{"compound": "gas-phase oxidative addition Ir(EtCp)(CO) + H2O → IrH(EtCp)(OH)(CO)", "method": "ωB97M-V//ωB97X-D3(BJ)", "Eckart tunneling correction factor for the highest transition state on the singlet pathway at 100 °C": 1, "Eckart tunneling correction factor for the highest transition state on the singlet pathway at 200 °C": 1, "Eckart tunneling correction factor for the highest transition state on the singlet pathway at 300 °C": 1, "Eckart tunneling correction factor for the highest transition state on the singlet pathway at 400 °C": 1}
{"compound": "the gas-phase ligand exchange Cu(acac)2 + Al(C2H5)3 → Cu(C2H5)(acac) + Al(C2H5)2(acac)", "system": "acac: acetylacetonate", "method": "ωB97M-V//ωB97X-D3(BJ)", "transmission coefficient κ (Eckart tunneling, highest TS, 100 °C)": 1, "transmission coefficient κ (Eckart tunneling, highest TS, 200 °C)": 1, "transmission coefficient κ (Eckart tunneling, highest TS, 300 °C)": 1, "transmission coefficient κ (Eckart tunneling, highest TS, 400 °C)": 1}
{"compound": "ZrO2:(La,Nb) in the polar Pca2₁ phase, on 6.25% and 6.25% of cation sites respectively", "system": "clamped to the polar phase's (001) plane at +2% biaxial strain, in its own lowest orientation, one quasi-random Zr28La2Nb2O64 cell", "method": "r2SCAN+rVV10", "remark": "not checked against measurements", "shortest axis of the pseudocubic unit cell [Å]": 5.038, "median of the three pseudocubic lattice parameters [Å]": 5.199, "longest pseudocubic lattice parameter [Å]": 5.399}
{"compound": "cleavage of the Si-O bond of SiH(SiH3)2-OH, a cluster model of silicon, by H₂O in aqueous solution", "system": "3 further explicit waters, in pure water, associative path", "method": "PBE0-D3(BJ)/SMD//B3LYP-D4", "remark": "this method missed its lab check; the change with temperature is unreliable", "common logarithm of the transition-state theory (TST) rate per bond per second in pure water at 80 °C": -1.8, "common logarithm of the transition-state theory (TST) rate per bond per second in pure water at 160 °C": -0.8}
{"compound": "aqueous cleavage of the Si-O bond of Si((CH2)3NH2)(OH)2-OSiH3 (a cluster model of a low-k film or a silane's monolayer) by H3PO4", "system": "3 further explicit waters, etchant at 1 mol/L, associative path", "method": "ωB97M-V/SMD//B3LYP-D4", "remark": "this method missed its lab check", "ΔG‡ component at 25 °C from the electronic energy in vacuum [kJ/mol]": 69.4, "implicit-solvent correction to the activation free energy at 25 °C [kJ/mol]": -10.8, "zero-point vibrational energy (ZPVE) contribution to the Gibbs energy of activation at 25 °C [kJ/mol]": -9.8, "thermal enthalpy contribution to the Gibbs free energy of activation at 25 °C [kJ/mol]": -2.3, "-TΔS term in the Gibbs free energy barrier at 25 °C [kJ/mol]": 7.9}
{"compound": "molybdenum phosphide (MoP)", "space_group": "P-6m2, No. 187", "system": "interstitial chromium diffusion", "method": "optB86b-vdW on r2SCAN geometries", "μ(Cr) at the transition state [Bohr magnetons]": 0.3}
{"compound": "H abstraction from CH3CH2I* to give CH3CHI* and H* on Ru(0001) bearing 1.3 PhEt per nm²", "system": "1.59 nm² cell, PhEt: ethylbenzene", "method": "rev-vdW-DF2", "remark": "this method missed its lab check on clean surfaces' barriers; the clean surface's cell may differ in width; the clean surface's value is doubtful; further bonds break past the saddle; the top lies below the separated reactants or products", "change in transition-state energy from the clean surface, with both energies relative to the gas [eV]": 0.99}
{"compound": "sapphire (alumina)", "system": "sodium dopant on an aluminum site, net spin 1 μB at charge -1 and 0 μB at charge -2", "method": "HISS", "remark": "such values missed their lab check", "E_rel (q = -1, from the q = -2 geometry) [eV]": 1.48, "S (q = -1, from the q = -2 geometry)": 20, "effective phonon energy ħΩ in charge state -1, along the -1/-2 configuration coordinate [meV]": 66, "E_rel (q = -2, from the q = -1 geometry) [eV]": 1.69, "S (q = -2, from the q = -1 geometry)": 22, "effective phonon energy ħΩ in charge state -2, along the -1/-2 configuration coordinate [meV]": 71}
{"compound": "clean (110) facet of RuAl", "system": "ordered monolayer of the thiol C11H25NS (R-SH → RS* + ½ H2, R = 11-aminoundecyl), 5.32 molecules per nm², 2 per cell", "method": "optB88-vdW on rev-vdW-DF2 geometries", "remark": "not checked against measurements; r2SCAN+rVV10's magnetism here may be an artefact; noisy by about 0.05 eV", "work function of the bare surface [eV]": 4.91}
{"compound": "ZnTe (F-43m) with Al on 1.56% of the Zn sites (2.8×10²⁰ cm⁻³)", "system": "periodic array of neutral dopants, at the undoped r2SCAN+rVV10 lattice, no spin-orbit coupling", "method": "r2SCAN", "remark": "the same calculation in HSE06 missed its lab check", "rigid-band blue shift of the absorption edge of the undoped host at the same electron density [eV]": 0.534, "electron effective mass from the plasma frequency (undoped host, rigid bands, same n) [m_0]": 0.232, "unscreened Drude plasma frequency of the pure host with equivalent rigid-band electron doping [eV]": 1.29}
{"compound": "intermediate of the gas-phase ligand exchange PtF6 + SiH3N(CH3)2 → Pt(N(CH3)2)F5 + SiH3F", "system": "triplet, whose only reacting bonds are the old Pt-F and the new Si-F", "method": "ωB97X-D3(BJ)", "total spin population on the atoms of the first reactant": 0.19}
{"compound": "α-cristobalite SiO2(101) with 4.9 Q3 silanols (single Si-OH) per nm²", "system": "reaction O-Mn(C5H5)* + H2O + H2O → O-Mn(OH)* + CpH + H2O (co-reactant's ligand exchange; following O-H* + MnCp2 → O-Mn(C5H5)* + CpH; the grafted Mn is bonded to one O and one OH of the surface), 1.63 nm² cell", "method": "ωB97M-V//r2SCAN+rVV10", "remark": "not checked against measurements; a second program differs on some of this step's energies; the reference surface isn't in its lowest form; the reference surface relaxed to a lower form", "energy of the separated products relative to the separated reactants [eV]": 0.20, "reaction energy to the adsorbed product state, referenced to the separated reactants, before desorption [eV]": -0.95, "energy cost of releasing both volatile products from the surface into the gas phase [eV]": 1.15}
{"compound": "the aqueous cleavage of the Si-O bond of SiF2-O in the ring SiF2O(SiH2O) (a cluster model of strained SiO2) by H3PO4", "system": "3 further explicit waters, etchant at 1 mol/L, associative path", "method": "PBE0-D3(BJ)/SMD//B3LYP-D4", "remark": "this method missed its lab check", "overall free-energy barrier ΔG‡ (25 °C, largest climb from the reactants or any earlier minimum) [kJ/mol]": 51.6, "log10 of the Eyring rate constant per bond (s⁻¹) at 25 °C and 1 M etchant": 3.8}
{"compound": "β-Si3N4(0001) with 6.0 NH2/nm² and 6.0 NH/nm²", "system": "gain peak (mostly the N-H stretch of hydrogen-bonded NH bonded to two Si) in the infrared difference spectrum (after less before, reacting groups only, field normal to the surface, 20 cm-1 line width) of the step Ru(chd)(CO)3 → Ru(chd)(CO)2* + CO (chd = 1,3-cyclohexadiene), 1.5 nm² cell", "method": "r2SCAN+rVV10", "remark": "such values missed their lab check in r2SCAN+rVV10; the product may have lower forms", "harmonic vibrational wavenumber ν̃ [cm-1]": 3510}
{"compound": "slab of Pca2_1 Hf0.5Zr0.5O2(111) in contact on both sides with the (111) surface of short-circuited rhodium electrodes", "system": "6 cation planes thick, ordered alloy, fcc Rh strained to fit the film, abrupt single-domain model, polarization counted from cubic fluorite, with 1 O added for each outermost cation at its top interface, polarized toward the top interface, at the interface that the polarization points toward", "method": "r2SCAN+rVV10", "remark": "not checked against measurements", "N_contacts/A for O(film)–Rh(electrode) [per nm²]": 26.5, "shortest distance from a film oxygen atom to an electrode rhodium atom [Å]": 1.97, "average O(film)–Rh(electrode) bond length [Å]": 2.03, "N_contacts/A for Zr(film)–Rh(electrode) [per nm²]": 4.4, "shortest distance from a film zirconium atom to an electrode rhodium atom [Å]": 3.57, "average Zr(film)–Rh(electrode) bond length [Å]": 3.62}
{"compound": "amorphous multicomponent oxide with In, Ga and Zn cations in a mole ratio of 1:4:1", "system": "Ga atom (bonded to 4 O; 3.04 Å from the defect) at an O vacancy (charge +2; the missing O was bonded to 2 Ga and 1 Zn; nearest metals Ga at 2.2 Å, Zn at 2.5 Å, Ga at 2.9 Å, Ga at 3.0 Å and Ga at 3.2 Å)", "method": "LAK on r2SCAN geometries", "remark": "such values missed their lab check; a learned potential made the glass; includes a lasting rearrangement of the glass", "⁷¹Ga QCC (C_Q) [MHz]": -8.7}